Simulation summary

Compound & Case & Theory & Remark & Result \\
\hline
clean α-Al$_2$O$_3$(0001) & C atom (bonded to 2 C and 2 Co) of intact adsorbed dicobalt hexacarbonyl tert-butylacetylene, coverage 0.73 per nm² & r2SCAN on r2SCAN+rVV10 geometries & a bond of the surface opens & ground-state QTAIM charge of C -0.28 e; Bader charge on core-ionised C, counting the hole's positive charge -1.16 e; Bader electrons gained by the adsorbate upon core-hole creation (overestimates the charge transfer) 0.19 \\
gas-phase exchange Pt(CH$_3$)$_2$(cod) + SiH$_2$I$_2$ = Pt(CH$_3$)(cod)I + SiH$_2$ICH$_3$ & cod: 1,5-cyclooctadiene & ωB97M-V//ωB97X-D3(BJ) & - & Eckart tunneling correction factor for the highest transition state at 100 °C 1; Eckart tunneling correction factor for the highest transition state at 200 °C 1; Eckart tunneling correction factor for the highest transition state at 300 °C 1; Eckart tunneling correction factor for the highest transition state at 400 °C 1 \\